First-principles data

solid W2(O2CCF3)4, molecules joined by long bonds, space group P-1, 1 formula unit per primitive cell, hypothetical packing copied from the Mo analogue by rev-vdW-DF2 -> mean bond length ⟨d(W–O)⟩ 2.078 Å, mean bridged W-W distance 2.218 Å, shortest O···O contact between neighboring molecules 2.76 Å, shortest F···F contact between neighboring molecules 2.74 Å, intermolecular d_min(F···C) 3.06 Å, intermolecular d_min(W···O) 2.72 Å